compound, symmetry, functional, total energy with respect to the P63mc structure [meV atom⁻¹]
3C-SiC, F-43m, DFT-PBE, 0.64